{"formula": "La8Sn5P", "sg": "I-4", "xc": "r2SCAN+SOC", "mean density of states in a window of roughly ±0.4 eV centred on EF [states/eV per atom]": 0.661}